{"compound": "sublimation of solid Mo4F20 to gaseous Mo4F20", "system": "molecular crystal, space group C2/m, 1 formula unit per primitive cell", "method": "r2SCAN-D4//rev-vdW-DF2", "remark": "the same calculation in rev-vdW-DF2 missed its lab check on differences between like compounds", "sublimation energy excluding zero-point and thermal contributions [kJ/mol]": 112.7, "ΔH_sub(298 K) [kJ/mol]": 107.6, "D4 vdW part of the vibrationless sublimation energy [kJ/mol]": 62.0}
{"compound": "neutral complex [Co(H3SiO4)2(H2O)4] in water", "system": "octahedral, quartet, ligand bound by 2 O, protonated at O ×6; ligand, in any protonation state: silicate", "method": "ωB97M-V/SMD//B3LYP-D4 with no outer waters", "HOMO eigenvalue [eV]": -9.441, "LUMO energy level (E_LUMO, potentially a diffuse state) [eV]": 0.449, "ΔE_solv (continuum model) [kJ/mol]": -226.1, "magnitude of the dipole moment [D]": 14.62}
{"compound": "gaseous Li(allyl)", "system": "name: (allyl)lithium", "method": "binary-encounter-Bethe (BEB) theory on Hartree-Fock orbitals with an ωB97M-V threshold", "remark": "not checked against measurements", "Maxwellian electron-impact ionization rate coefficient at Te = 2 eV [m³/s]": 1.2e-15, "Maxwellian electron-impact ionization rate coefficient at Te = 3 eV [m³/s]": 5.5e-15, "Maxwellian electron-impact ionization rate coefficient at Te = 5 eV [m³/s]": 2.3e-14, "Maxwellian electron-impact ionization rate coefficient at Te = 10 eV [m³/s]": 8.9e-14}
{"compound": "dissociation of adsorbed NH2N into adsorbed NHN and H on Ru(0001)", "method": "rev-vdW-DF2", "N-H bond length in the transition state (breaking bond) [Å]": 1.47, "TS imaginary mode frequency with a frozen slab (absolute value) [cm⁻¹]": 1277, "Bader charge on the adsorbate in the transition state (net) [e]": -0.63, "zero-point vibrational energy correction to the forward reaction barrier [eV]": -0.23}
{"compound": "gas-phase reaction Al(N(CH3)2)(C2H5)2 → Al(N(CH3)2) + CH3CH2CH2CH3", "method": "ωB97M-V//PBE0-D3(BJ)", "remark": "not checked against measurements", "ΔH_rxn at 298 K [kJ/mol]": 94.9}
{"compound": "Si(100)-(2×1), with one Cl on each dimer atom", "system": "reaction SiHCl3 → SiHCl2* + Cl* (opening one of the surface's Si-Si bonds), 1.18 nm² cell", "method": "r2SCAN+rVV10", "remark": "this method missed its lab check on barriers; a higher saddle may lie on the way; an unconfirmed saddle", "activation energy from the adsorbed state [eV]": 3.31, "transition-state energy relative to the separated reactants [eV]": 3.04}
{"compound": "a-In–Ga–Zn–O with cation ratio In:Ga:Zn = 1:2:1", "system": "O atom (bonded to 1 In and 3 Ga; 3.13 Å from the defect) at an O vacancy holding one H (charge -1; as H on metal; the missing O was bonded to 1 In and 2 Ga; nearest metals In at 1.6 Å, Ga at 1.7 Å, Ga at 2.0 Å, Zn at 3.4 Å and In at 3.8 Å)", "method": "r²SCAN", "remark": "such values missed their lab check; a learned potential made the glass; metals trap two of the electrons, and in HSE06 such forms are almost never as stable as charge +1", "NQCC C_Q for ¹⁷O [MHz]": -3.51, "η (EFG)": 0.45}
{"compound": "monoclinic hafnium dioxide", "space_group": "P21/c, #14", "system": "titanium atom occupying a hafnium lattice site (Ti_Hf), charge 0, atom: O with 1 Ti at 1.89 Å and 2 Hf at 2.11 to 2.18 Å, 1.9 Å from the defect", "method": "r²SCAN", "ground-state partial charge on oxygen from Bader analysis [e]": -1.22, "Δq_Bader(O) relative to the pristine bulk [e]": 0.07}
{"compound": "Al(CH3)F2/Mo(110) adsorption system", "method": "rev-vdW-DF2", "remark": "this method missed its lab check; some starts fell apart, so it may be short-lived", "chemisorption or physisorption energy (negative if bound) [eV]": -1.80, "E_form using solid Al and CH4, HF and H2 gases as references [eV]": -3.86}
{"compound": "PH3 adsorbed on bare NiAl(110)", "system": "coverage 1.08 per nm², intact", "method": "RPBE", "shortest P_ads–Ni_surf bond distance [Å]": 2.20}
{"compound": "the aqueous cleavage of the Si-C bond of Si(OH)3-CH2SiH3 (a cluster model of SiC or SiCO) by HF", "system": "no further explicit waters, etchant at 1 mol/L, an alternative to the lowest path found, direct path with no adduct", "method": "LC-ωPBE-D3(BJ)/SMD//B3LYP-D4", "remark": "this method missed its lab check", "maximum Gibbs energy rise from the reactants or any minimum to a later transition state at 25 °C [kJ/mol]": 161.0}
{"compound": "tetragonal (P42/nmc) Hf0.5Zr0.5O2 with Si on 6.25% of the cation sites", "system": "stress-free, one quasi-random Hf15Zr15Si2O64 cell", "method": "HSE06 on r2SCAN+rVV10 geometries", "remark": "the same calculation in r2SCAN+rVV10 missed its lab check; the tetragonal cell is distorted, and is tetragonal only on average", "energy referenced to the polar Pca21 structure [meV per formula unit]": -19.6}
{"compound": "gaseous Ti(vinyl)(OMe)3", "method": "PBE0-D3(BJ)", "Ti-C bond distance, center to ligand [Å]": 2.075, "Ti-O bond distance, center to ligand [Å]": 1.778, "q_IAO of the central Ti [e]": 1.44, "central-atom Ti charge from Bader charge analysis [e]": 2.22}
{"compound": "antipolar orthorhombic (Pbca) Hf0.5Zr0.5O2 with Ca on 3.12% of the cation sites and compensating vacancies on 1.56% of the O sites", "system": "clamped to the polar phase's (111) plane at -2% biaxial strain, in its own lowest orientation, one quasi-random Zr16Hf15CaO63 cell", "method": "PBEsol", "remark": "not checked against measurements", "pseudocubic lattice parameter, shortest axis [Å]": 4.984, "bpc (apc ≤ bpc ≤ cpc) [Å]": 5.049, "longest edge of the pseudocubic cell [Å]": 5.202}
{"compound": "reaction MoF* → Mo* + F* on Mo/Si-terminated tetragonal MoSi2(110)", "method": "RPBE//rev-vdW-DF2", "remark": "this method puts whole depositions too far uphill", "ΔE of reaction with adsorbates at infinite separation [eV]": 0.95}
{"compound": "gas-phase reaction AlH2(NH2) → AlH2 + NH2", "method": "a collision-limit estimate on ωB97M-V//PBE0-D3(BJ)", "remark": "not checked against measurements", "log10 of an upper bound on the high-pressure rate constant in s⁻¹ at 200 °C": -33.1, "log10 of an upper bound on the high-pressure rate constant in s⁻¹ at 300 °C": -24.2, "log10 of an upper bound on the high-pressure rate constant in s⁻¹ at 400 °C": -18.0}
{"compound": "polar orthorhombic (Pca21) Hf0.5Zr0.5O2 with Mg on 6.25% of the cation sites and compensating vacancies on 3.12% of the O sites", "system": "(001) film at -2% biaxial strain, one quasi-random Hf15Zr15Mg2O62 cell, single domain, axis 1 the long one and 3 along the polarization as counted from fluorite", "method": "r²SCAN", "remark": "not checked against measurements", "piezoelectric constant e33 [C/m²]": 0.17, "piezoelectric constant e31 [C/m²]": 0.33, "piezoelectric constant e32 [C/m²]": -1.20, "piezoelectric constant e15 [C/m²]": 0.27, "piezoelectric constant e24 [C/m²]": 0.96}
{"compound": "gaseous TiI2", "system": "name: titanium diiodide", "method": "ωB97M-V//ωB97X-D3(BJ)", "energy of the relaxed cation relative to the cation at the neutral geometry [eV]": -0.26}
{"compound": "substitutional Cl at the O site in amorphous InGaZnO4", "system": "at an O site originally bonded to Ga at 1.83 Å, Zn at 1.93 Å, Zn at 1.96 Å", "method": "HSE06 (relaxed in HSE06)", "remark": "a learned potential made the glass; not checked against measurements; one site in one model; includes a lasting rearrangement of the glass", "(+/-) CTL below the CBM [eV]": -1.09}
{"compound": "aqueous conversion of [In(C4H5NO4)(H2O)4]⁺ (capped trigonal prismatic, singlet, ligand bound by 1 amine N and 2 carboxyl O) to [In(C4H5NO4)(H2O)3]⁺ (octahedral, singlet, ligand bound by 1 amine N and 2 carboxyl O)", "system": "balanced by liquid water; ligand, in any protonation state: iminodiacetate", "method": "ωB97M-V/SMD//B3LYP-D4 with no outer waters", "remark": "not checked against measurements", "ΔG⦵ at 25 °C [kJ/mol]": -3.0}
{"compound": "gaseous TaCl2Br3⁻", "system": "doublet, anion of: tribromodichlorotantalum", "method": "ωB97X-D3(BJ)", "ZPE [eV]": 0.127, "minimum harmonic frequency ω_min [cm⁻¹]": 39, "largest harmonic wavenumber [cm⁻¹]": 376}
{"compound": "Ta(NMe2)5 adsorbed on bare cubic TaN(100), distorted", "system": "coverage 0.65 per nm², intact", "method": "rev-vdW-DF2", "remark": "the same calculation in r2SCAN+rVV10 missed its lab check; partly dissociated, with a bond stretched by over 18%; the thin slab distorts; the surface is metastable, as it has a lower form", "E_slab+ads − E_slab − E_ads,free [eV]": -2.19}
{"compound": "Hf2Hg", "space_group": "I4/mmm, #139", "expt.": "a = 3.345, c = 11.496 Å (MoSi2 type)", "method": "RPBE", "remark": "the lattice has imaginary phonons at 295 K in one or more functionals", "lattice parameter a [Å]": 3.363, "cell length c [Å]": 11.923}
{"compound": "HF-aided breaking of the Si-Cl bond of SiCl2(OH)-Cl by H2O under aqueous conditions", "system": "3 further explicit waters, etchant at 1 mol/L, associative path", "method": "DLPNO-CCSD(T)/CBS//B3LYP-D4 plus ωB97M-V/SMD solvation", "remark": "this method missed its lab check; the change with temperature is unreliable", "log10 k (Eyring, per bond, k in s⁻¹, 80 °C, 1 M etchant)": 2.7}
{"compound": "reaction H2* + Cl* → HCl* + H* on Al-terminated θ-CuAl2(001) precovered with 9.6 Cl per nm²", "system": "1.46 nm² cell", "method": "rev-vdW-DF2", "remark": "the layer has a lower arrangement that the search missed; the barrier may be too high, as the path starts above the reactants' lowest state; the surface itself rearranges; may include a further rebuilding of the surface", "transition-state H–H bond length for the bond being broken [Å]": 1.02, "H-Cl bond length in the transition state (forming bond) [Å]": 1.55, "TS imaginary mode frequency with a frozen slab (absolute value) [cm⁻¹]": 110, "Bader charge on the adsorbate in the transition state (net) [e]": -0.90, "zero-point vibrational energy correction to the forward reaction barrier [eV]": 0.02}
{"compound": "H_i in a-In-Ga-O (In:Ga = 1:2)", "system": "charge -1, with H bonded to Ga at 1.65 Å, Ga at 1.87 Å, and 2.40 Å from the nearest O", "method": "r²SCAN", "remark": "a learned potential made the glass; this method's wavenumbers just missed their lab check", "highest H vibrational frequency in the harmonic approximation [cm⁻¹]": 1563, "net charge on H by Bader partitioning [e]": -0.45}
{"compound": "near-interfacial V_O in an amorphous Al2O3/In3GaZn2O8 bilayer, both layers amorphous", "system": "1.4 Å into the amorphous Al2O3 from interface 2, total charge +1, reaction: H in the O vacancy → the vacancy + H on a nearby anion", "method": "r²SCAN", "remark": "one path at one site in one model; the products have a lower arrangement; only H's modes are counted; not checked against measurements", "ZPE correction to the forward barrier (H) [eV]": -0.043, "ZPE correction to Ea,fwd with D in place of H [eV]": -0.030, "ZPE correction to the reverse activation energy (H) [eV]": -0.145, "ZPVE correction to the reverse reaction barrier with D [eV]": -0.103, "ZPE(final state) − ZPE(initial state), H isotope [eV]": 0.102, "zero-point vibrational energy (ZPVE) correction to the energy of reaction, deuterium case [eV]": 0.072}
{"compound": "anatase (titanium(IV) oxide)", "system": "fluorine–vacancy complex (F_O–V_Ti), in its lowest form at each charge", "method": "HSE06", "remark": "an unsure charge correction; not checked against measurements", "ΔE^f (q = -3, EF = Ev, hydrostatic, ΔV/V0 = +1.5%) [meV]": -80, "formation enthalpy change of the defect in charge state -3 with +2% equibiaxial strain in the (001) plane, Fermi energy at the valence-band edge [meV]": -633, "strain-induced shift in formation energy for the lowest-energy defect orientation, uniaxial stress along [100], +1% strain, q = -3, EF = E_VBM [meV]": -119}
{"compound": "Pca2_1 Hf0.5Zr0.5O2(001) ferroelectric capacitor with Si-terminated WSi2(001) electrodes under short-circuit boundary conditions", "system": "8 cation planes thick, ordered alloy, tetragonal WSi2 strained to fit the film, abrupt single-domain model, polarization counted from cubic fluorite", "method": "PBEsol with a finer k-mesh on r2SCAN+rVV10 geometries", "remark": "the same calculation in HSE06 missed its lab check", "electron Schottky barrier height with polarization pointing away from the interface [eV]": 1.27, "electron Schottky barrier height with polarization pointing toward the interface [eV]": 1.76, "Φp (P pointing away from the interface) [eV]": 2.79, "hole barrier height for polarization directed toward the interface [eV]": 2.30}
{"compound": "AlH3(N(CH3)3) adsorbed on Al/Co-terminated CoAl(110)", "method": "rev-vdW-DF2", "change in zero-point energy upon adsorption [eV]": 0.03, "net adsorbate charge (Bader partitioning of the electron density) [e]": 0.44, "work function change upon adsorption at one adsorbate per 0.91 nm² [eV]": -1.69, "highest harmonic vibrational frequency of the adsorbate [cm⁻¹]": 3044}
{"compound": "organosilicate glass (SiCOH) with one methyl group to three Si (modelled as Si30C10O55H30)", "system": "one NO molecule, at one cell's bottleneck, centred 1.66 Å from the nearest atom of the undisturbed glass, closest contact N to H 2.18 Å, at the transition state", "method": "r2SCAN+rVV10", "remark": "the glass is a bond-switching model; the search can miss sites where the gas takes an electron or reacts; the barrier is only a lower bound for its path; the top is approximate, as no saddle converged", "highest harmonic vibrational wavenumber of the guest in the rigid glass [cm⁻¹]": 1970, "2nd highest harmonic frequency of the guest (host atoms fixed) [cm⁻¹]": 200, "3rd highest harmonic frequency of the guest (host atoms fixed) [cm⁻¹]": 170, "4th highest harmonic frequency from the guest-only partial Hessian [cm⁻¹]": 160, "5th highest harmonic frequency from the guest-only partial Hessian [cm⁻¹]": 120}
{"compound": "gaseous triethylantimony (SbEt3)", "system": "C atom (bonded to 2 H, C and Sb; one of 3 alike), isolated molecule", "method": "r2SCAN ΔSCF on r2SCAN+rVV10 geometries", "remark": "its lab check passed, but lacked some of these elements", "vacuum-referenced C 1s core-level binding energy calibrated against one experimental peak [eV]": 289.68, "ΔEB(C 1s) relative to C bound to 4 H in CH4(g) [eV]": -1.16, "initial-state part of BE(C 1s) − BE(1s of C bonded to 4 H in CH4 gas) [eV]": 0.46, "final-state component ΔE_final of the C 1s shift from C bonded to 4 H in CH4 gas [eV]": -1.62}